crystal & space group & system & method & result \\
\hline
2H-aluminum nitride & - & V_Al, charge -1, spin 1, about Cs symmetry & HSE & summed spin population Σρ(Al) 0.01 electrons; summed spin population Σρ(N) 2.00 electrons \\
α-Al2O3 & R-3c & C on O's site next to a vacancy of O, charge +1, spin 1/2, about C1 symmetry & DD-PBE0 on HSE06 geometries & summed spin population Σρ(Al) 0.09 electrons; summed spin population Σρ(C) 0.75 electrons; summed spin population Σρ(O) 0.16 electrons \\